First-principles data

We ran r2SCAN+rVV10 on rescaled PBEsol geometries on the [1-11] step on the (110) surface of WSi₂ (tungsten disilicide) (C11b structure, unreconstructed single-layer step from the (4 3 -1) vicinal with 13.7 Å terraces, PBEsol lowest-energy edge termination at midway chemical potentials, least-coordinated atom Si (5 neighbours), stoichiometric) (remark: such dipoles came out smaller than the few measured ones) and found that its step dipole per period along the edge (positive values lower the work function) is -0.246 D.
When Ta replacing Hf complexed with Sn replacing Hf (Ta_{Hf}–Sn_{Hf}) in m-hafnium oxide (charge +1, atom: O with 1 Sn at 2.07 Å, 1 Ta at 2.07 Å and 1 Hf at 2.10 Å, 2.1 Å from the defect) is calculated with PBEsol ΔSCF on r2SCAN geometries (remark: such values missed their lab check), the O 1s core-level shift relative to the same site in the perfect crystal is 0.48 eV and the O 1s XPS chemical shift vs. the mean of all oxygen sites in the defect-free crystal is 0.24 eV.
When an O atom (of a hydroxyl; neighbours Ga at 1.99 Å (which has 5 O), Ga at 2.01 Å (6 O), In at 2.31 Å (6 O); H at 1.022 Å; 1.02 Å from the defect) at interstitial H (charge +1; as a hydroxyl; nearest metals Ga at 2.4 Å, Ga at 2.4 Å, Ga at 2.4 Å, In at 2.8 Å and In at 2.9 Å) in amorphous In-Ga mixed oxide with a molar In-to-Ga ratio of 2:1 is calculated with HSE06 ΔSCF on r2SCAN geometries (remark: a learned potential made the glass; without the cell's charged background, about 0.2 eV higher per unit of positive charge), the core-electron binding energy shift ΔCEBE of O 1s from the O mean in the defect-free film is 1.31 eV.
When the splitting of surface-bound HCHO into surface-bound CH₂ and O on the iridium (111) surface already carrying 1.9 cyclopentadienyl ligands per square nanometer (lateral cell area: 1.61 nm²) is calculated with harmonic transition-state theory on RPBE//rev-vdW-DF2 (remark: the layer has a lower arrangement that the search missed; any barrier to entering the layer is left out), the common logarithm of the reaction probability per surface collision from the gas phase at 300 °C, layer blocking not included is -12.0.
When F at an interstitial site complexed with Li replacing Ga (Fᵢ–Li_{Ga}) in wurtzite gallium nitride (total magnetic moment 0 μB for q = +1 and 1 μB for q = 0) is calculated with hybrid DFT (HSE06) (remark: the same atoms are lower as another defect; the spin is unsure; may be a broken-symmetry spin state; from an extrapolated curve; such values missed their lab check), the reorganization energy in charge state +1, from the optimized geometry of charge state 0 is 0.73 eV and the S (q = +1, from the q = 0 geometry) is 22.
When interstitial H in cubic Y2O3 (Ia-3) (net spin 1 μB at charge 0 and 0 μB at charge -1, in a metastable form at charge 0) is calculated with DFT (r2SCAN) (remark: one charge is never the lowest (negative U); from an extrapolated curve; such values missed their lab check), the reorganization energy in charge state 0, from the optimized geometry of charge state -1 is 1.05 eV and the S (q = 0, from the q = -1 geometry) is 30.
We ran LAK on r2SCAN geometries on an In atom (bonded to 6 O; 3.91 Å from the defect) at an O vacancy (charge 0; the missing O was bonded to 1 In, 1 Ga and 1 Zn; nearest metals Ga at 1.7 Å, Zn at 1.9 Å, In at 2.4 Å, Zn at 3.0 Å and Zn at 3.5 Å) in In-Ga-Zn oxide (amorphous, 4:2:3 metal atomic ratio) (remark: such values missed their lab check, which had only other elements; a learned potential made the glass; the sign means little, as η is near 1) and found that its nuclear quadrupole interaction constant C_Q(¹¹⁵In) is 109 MHz.
We ran r2SCAN+rVV10 on the ligand transfer F* + HCl → Cl* + HF, which hands Cl to the added Zn atom (originally bonded to 5 F) on ZnF₂(110) with one added ZnF₂ unit (A = 1.65 nm² per surface cell) (remark: this method missed its lab check on barriers; a more strongly bound state lies off this path; the product has a lower form) and found that its overall energy barrier, desorption included (largest energy rise from any state to any later state) is 0.95 eV.
When an ordered monolayer of the thiol C8H18S (R-SH → RS* + ½ H2, R = octyl) on clean Ni(111) single-crystal surface (packing density 3.85 molecules/nm², 1 per supercell) is calculated with rev-vdW-DF2 (remark: not checked against measurements; uncertain by about 0.2 μB), the spin moment change Δms of the FM slab on coating is -0.3 μB per molecule.
We ran DFT (r2SCAN) on a substitutional Te impurity complexed with a substitutional S impurity (Te_{Si}–S_{Si}) in diamond cubic silicon (No. 227) (total magnetic moment 1 μB for q = +1 and 0 μB for q = 0) (remark: depends on the cell's size; such values missed their lab check) and found that its reorganization energy in charge state +1, from the optimized geometry of charge state 0 is 0.01 eV, its S (q = +1, from the q = 0 geometry) is 0.47, its ħΩ (charge +1, +1/0 configuration coordinate) is 19 meV, its reorganization energy in charge state 0, from the optimized geometry of charge state +1 is 0.01 eV, its S (q = 0, from the q = +1 geometry) is 0.46 and its ħΩ (charge 0, +1/0 configuration coordinate) is 19 meV.
We ran LAK on r2SCAN geometries on a Zn atom (bonded to 5 O at 1.95 to 2.41 Å) in In-Ga-Zn oxide (amorphous, 2:1:3 metal atomic ratio) (undefected host, quenched structure no. 4) (remark: such values missed their lab check; a learned potential made the glass) and found that its nuclear quadrupole coupling constant C_Q of ⁶⁷Zn is 17.3 MHz.
When a Zn atom (bonded to 4 O; 3.26 Å from the defect) at an O vacancy holding one H (charge +1; as H on metal; the missing O was bonded to 2 Ga and 1 Zn; nearest metals Ga at 1.7 Å, Zn at 1.8 Å, Ga at 3.0 Å, Zn at 3.3 Å and Ga at 3.5 Å) in amorphous Ga-Zn mixed oxide with a molar Ga-to-Zn ratio of 2:1 is calculated with DFT (r2SCAN) (remark: not checked against measurements; a learned potential made the glass; without the cell's charged background, about 0.2 eV higher per unit of positive charge; with the core hole its sign may differ), the Zn 1s binding energy shift in the initial-state approximation, relative to the Zn mean in the pristine film is -0.20 eV and the ΔEB(Zn 1s, initial state) with respect to the same site in the defect-free cell is -0.03 eV.
When an F atom (bonded to 3 La of the surface; F-surface La 2.36 to 2.98 Å) of reacted XeF2 (split into Xe (on La) and 2 × F (on La)) on bare hexagonal La₂O₃(0001) surface (adsorption density 0.83 nm⁻²) is calculated with r2SCAN on r2SCAN+rVV10 geometries (remark: other products may be lower), the Bader effective charge of fluorine in the ground state is -0.81 e.
When H⁺ dissociation from aqueous [Sb(HO₂)(OH)₅]⁻ to form [Sb(O₂)(OH)₅]²⁻ (ligand, in any protonation state: peroxide) is calculated with r2SCAN-D4/SMD//B3LYP-D4 with no outer waters and a literature proton hydration energy (remark: the same calculation in ωB97M-V/SMD missed its lab check; the method's mean absolute error on like measurements is 4.0 log units), the acidity constant pK_a at 25 °C is 18.5.
We ran r2SCAN+rVV10//rev-vdW-DF2 on Al(CH₃)₂Cl adsorbed at Al/Ni-terminated NiAl(110) with 1.2 nm⁻² of pre-adsorbed iPr-amd (1.64 nm² cell, iPr-amd: N,N'-diisopropylacetamidinate) (remark: the same calculation in rev-vdW-DF2 missed its lab check on clean surfaces) and found that its surface binding energy of the adsorbate, Eb (negative if bound) is -1.18 eV.
We ran binary-encounter-Bethe (BEB) theory on G0W0 levels//ωB97X-D3(BJ) on gaseous SnCl(OH)3 (name: chlorotrihydroxotin) (remark: not checked against measurements) and found that its electron kinetic energy at the ionisation cross-section peak (E_peak) is 82 eV.